r2SCAN predicts that cubic CsPbF3 in Pm-3m has a frequency of the highest optical mode at Γ in the computed cell of 430.6 cm⁻¹.
r2SCAN gives Ga3AlN4 in P-43m, No. 215 a frequency of the highest optical mode at Γ in the computed cell of 711.6 cm⁻¹ and a formation energy referenced to the F-43m phases of AlN and GaN of 1.003 meV atom⁻¹.
r2SCAN gives Ag2CoSnS4 in I-42m (-0.8% biaxial strain in the (100) plane) a frequency of the highest optical mode at Γ in the computed cell of 342.8 cm⁻¹, a largest single-site spin moment (m_max) of 2.366 Bohr magnetons, a total energy per atom referenced to zero strain of 0.443 meV atom⁻¹ and an average in-plane stress (tensile positive) of -0.394 GPa.
HSE06 gives Cd3ZnO8 in R-3, No. 148 a frequency of the highest optical mode at Γ in the computed cell of 979.5 cm⁻¹ and a formation energy referenced to the Pa-3 phases of ZnO2 and CdO2 of 22.07 meV atom⁻¹.
r2SCAN gives Mg2CdHgZnS5 in Cm a frequency of the highest optical mode at Γ in the computed cell of 357.2 cm⁻¹ and a formation energy referenced to the Cm phases of Mg2Hg2ZnS5 and Mg2Cd2ZnS5 of 0.332 meV atom⁻¹.
PBEsol predicts that MoSrO4 in P21/m, No. 11 has a frequency of the highest optical mode at Γ in the computed cell of 909.4 cm⁻¹.
r2SCAN+D3(BJ) predicts that LiTeO3F in C2/m, No. 12 has a frequency of the highest optical mode at Γ in the computed cell of 893.0 cm⁻¹.
PET-OMAD-S (machine-learned potential) predicts that SnSc2Te in C2/m, No. 12 has a frequency of the highest optical mode at Γ in the computed cell of 232.7 cm⁻¹.
r2SCAN gives InGa2AsSb2 in Imm2, No. 44 a frequency of the highest optical mode at Γ in the computed cell of 228.9 cm⁻¹.
PBEsol predicts that RhLi3O4 in Cmmm, No. 65 (-2% biaxial strain in the (010) plane) has a frequency of the highest optical mode at Γ in the computed cell of 660.0 cm⁻¹, a largest single-site spin moment (m_max) of 0.796 Bohr magnetons, a total energy per atom referenced to zero strain of 4.117 meV atom⁻¹ and an average in-plane stress (tensile positive) of -3.967 GPa.
r2SCAN+D4 gives Ga4SrBaO8 in P-31m, No. 162 a frequency of the highest optical mode at Γ in the computed cell of 860.0 cm⁻¹.
r2SCAN predicts that ScCrCu2O4 in P2/m, No. 10 (on the lattice of Cu2CrGaO4) has a frequency of the highest optical mode at Γ in the computed cell of 797.0 cm⁻¹ and a largest single-site spin moment (m_max) of 2.544 Bohr magnetons.
HSE06+D3 predicts that IrSeF in R3m has a frequency of the highest optical mode at Γ in the computed cell of 336.5 cm⁻¹.
PBEsol gives SbGaO3 in Pcca, No. 54 a frequency of the highest optical mode at Γ in the computed cell of 757.4 cm⁻¹.
MACE-MPA-0 (machine-learned potential) predicts that NiSc2In2 in Fmmm, No. 69 (remark: doubtful: it relaxed to a cell whose proportions differ from the given one's by over 8%) has a frequency of the highest optical mode at Γ in the computed cell of 208.1 cm⁻¹.
MACE-MPA-0+D3(BJ) (machine-learned potential) gives SnInAgSe4 in I-4, No. 82 a frequency of the highest optical mode at Γ in the computed cell of 217.9 cm⁻¹.
PBEsol gives In5As2PSO2 in Pmm2 a frequency of the highest optical mode at Γ in the computed cell of 498.0 cm⁻¹.
r2SCAN predicts that Zn3MgTe4 in P-43m, No. 215 has a frequency of the highest optical mode at Γ in the computed cell of 278.9 cm⁻¹.
MACE-MPA-0 (machine-learned potential) gives beta-HgS a frequency of the highest optical mode at Γ in the computed cell of 245.4 cm⁻¹.
PET-OMat-S+D3(BJ) (machine-learned potential) predicts that CaKI3 in Cmcm, No. 63 has a frequency of the highest optical mode at Γ in the computed cell of 196.5 cm⁻¹.
r2SCAN predicts that Cu6Tl2Se3S in Cm, No. 8 has a frequency of the highest optical mode at Γ in the computed cell of 284.8 cm⁻¹.
r2SCAN+D3(BJ) predicts that Pt2La2IBr in C2/m, No. 12 has a frequency of the highest optical mode at Γ in the computed cell of 173.4 cm⁻¹ and a formation energy referenced to the P-3m1 phases of LaPtI and LaPtBr of 1.085 meV atom⁻¹.
HSE06+D3 predicts that H8N2IBr in P4mm, No. 99 has a frequency of the highest optical mode at Γ in the computed cell of 3292 cm⁻¹ and a formation energy referenced to the P4/nmm phases of H4NI and H4NBr of 4.108 meV atom⁻¹.
PET-OMat-S (machine-learned potential) gives B2 HfCo a frequency of the highest optical mode at Γ in the computed cell of 162.8 cm⁻¹.